Calculated properties

stibnite (antimony sulfide), point defect Pb_Sb, 4c site, 6-fold coordinated by sulfur, average site–S distance 2.84 Å / r2SCAN+rVV10 / minimum Pb–S interatomic distance in charge state +1 2.82 Å / distance of the Pb atom from the lattice site, charge +1 0.58 Å